Y5RhAu4 (P4/mmm) was studied in LDA (remark: doubtful: it includes the strain energy of another functional's geometry), where its ΔE_f equals -0.87 eV per atom.

Within AM05, nickel aluminum oxide spinel is found to have a ΔE_f of -2.19 eV per atom. As measured, it has a formation enthalpy of -1915.9 kJ/mol (298 K).

Ba2PI (R-3m) was studied in HSE06, where its ΔE_f equals -1.67 eV per atom.

Within LAK, monoclinic Ag₂HgSiS₃Te (Cm) (remark: doubtful: it includes the strain energy of another functional's geometry) is found to have a ΔE_f of -0.35 eV per atom.